Calculated properties

Au2InSn [P-6m2], 1 + 1 superlattice
functional: PET-OMAD-S (machine-learned potential)
Debye temperature (elastic): 164.4 K